| crystal | case | method | remark | result |
|---|---|---|---|---|
| reaction Ru(hfac)2(CO)2* → Ru(hfac)2(CO)* + CO* on Ru(0001) precovered with 15.7 Zn per nm² | 1.59 nm² cell, hfac: hexafluoroacetylacetonate | RPBE//rev-vdW-DF2 | - | energy of the transition state relative to the gas-phase reactant 3.11 eV |
| 4H-SiC(0001), with one H on each top Si atom | etch step (*C)SiF3 + HF(g) + H2O(g) → *CH + H2O(g) + SiF4(g) (HF breaking the last Si-C back bond, with H2O as the proton's relay; once the site has reacted with 2 HF), 0.98 nm² cell | r²SCAN+rVV10 | this method missed its lab check on barriers; a barrierless path may exist; a higher saddle may lie on the way; a lower path may exist; on the hexagonally stacked one of this polytype's two terraces; the saddle covers only a later part of the step | activation barrier (from the adsorbed state) 1.26 eV; transition-state energy (relative to the separated reactants) 0.51 eV |